Simulation summary

Crystal & Symmetry & System & Functional & Bulk modulus B [GPa] & experiment \\
\hline
rhombohedral GdTlS$_{2}$ & R$\bar{3}$m & - & DFT (r2SCAN) & 48 & - \\
tetragonal Rh$_{2}$MnIn & P4/mmm & - & DFT (r2SCAN) & 174 & - \\
trigonal CaInAlF$_{6}$ & P312 & - & DFT (PBEsol) & 34 & - \\
orthorhombic ZrCoGa$_{2}$ & Cmcm & - & DFT (PBEsol) & 152 & - \\
tetragonal RuFe$_{2}$AlC & P4/mmm & - & DFT (PBEsol) & 148 & - \\
orthorhombic Co$_{2}$Pd$_{2}$Pt$_{3}$ & Imm2 & - & PET-OMat-S (machine-learned potential) & 184 & - \\
RhTeBr & P3m1 & - & r2SCAN+rVV10 & 33 & - \\
Pt3Ag2Cu2 & I4mm & - & SevenNet-0 (machine-learned potential) & 157 & - \\
tetragonal Hf$_{4}$Mn & I4/m & using the Ta$_{4}$Mn cell parameters & DFT (r2SCAN) & 204 & - \\
tetragonal Ba$_{2}$HfSe$_{4}$ & I4/mmm & - & PET-MAD-S 1.6 (machine-learned potential) & 48 & - \\
orthorhombic Pt$_{5}$Cu$_{7}$ & Cmmm & - & DFT (PBEsol) & 214 & - \\
tetragonal MnCr$_{3}$Te$_{4}$ & P$\bar{4}$2m & - & DFT-LDA & 27 & - \\
CdF2 & Pnma & on the lattice of CaF2 & DFT (r2SCAN) & 85 & unstrained CdF2 (fluorite, Fm-3m): bulk modulus = 105.4 GPa (295 K, adiabatic, ultrasonic pulse) \\
MnCu14Sn & P4/mmm & - & SevenNet-l3i5 (machine-learned potential) & 138 & - \\
rhombohedral bismuth oxyfluoride & R$\bar{3}$m & using the HoOF cell parameters & hybrid DFT (HSE06) & 220 & - \\
monoclinic Ba$_{2}$TiO$_{2}$S$_{2}$ & P2$_{1}$/m & - & MACE-MPA-0 (machine-learned potential) & 35 & - \\
monoclinic Al$_{7}$Mn$_{2}$ & C2/m & - & PET-OMat-S (machine-learned potential) & 110 & - \\
Ni5Ge & C2/m & - & MACE-MPA-0 (machine-learned potential) & 194 & - \\
tetragonal Y$_{2}$Mn$_{3}$RuSi$_{4}$ & P$\bar{4}$m2 & - & DFT (r2SCAN) & 131 & - \\
InAlS3 & P63/mmc & - & PET-MAD-S 1.6 (machine-learned potential) & 86 & - \\
HgPb3S3Se & Pmmm & - & PET-MAD-S 1.6 (machine-learned potential) & 56 & - \\
MgNi4Zn3 & P4/mmm & on the lattice of MgPd4Zn3 & MACE-MPA-0 (machine-learned potential) & 46 & - \\
cubic Sc$_{3}$TlO & Pm$\bar{3}$m & - & DFT (PBEsol) & 110 & - \\
orthorhombic TaPt$_{2}$Ni & Pmmn & - & DFT (r2SCAN) & 271 & - \\